Computed values

LiB$_6$C (Amm2) (gap: G0W0, wavelength: 1550, thickness: 500) was studied in an independent-particle absorption spectrum (r²SCAN, shifted to G0W0's gap), where its calculated optical absorption edge minus bandgap equals 0.98 eV, its n(1550 nm) equals 2.58 and its birefringence Δn at 1550 nm equals 0.326.
Mg$_3$SbCl$_3$ (Pm$\bar{3}$m) was studied in r²SCAN+rVV10, where its magnetic moment per atom equals 0.0 Bohr magnetons per atom.